hybrid DFT (HSE06) gives Fe3 Nb1 O6 (Cc, no. 9) a calculated Eg^dir of 0.97 eV.
DFT (r2SCAN) gives MgIr2Zn5 (Pmm2) a net magnetic moment μ of 0.00 μB/atom.
r2SCAN+rVV10 predicts that As3 Pd5 (Pnma, no. 62) has a crystal density of 9.82 g/cm^3, a decomposition energy ΔEd (compound minus competing phases) of 66 meV atom⁻¹, a cohesive energy of 4.24 eV atom⁻¹ and a DOS at EF of 0.47 per eV per atom.
DFT (r2SCAN) predicts that Mo3 N4 (Pnnm, no. 58) has a crystal density of 7.52 g/cm^3, a cohesive energy of 5.70 eV atom⁻¹ and a DOS at EF of 0.03 per eV per atom.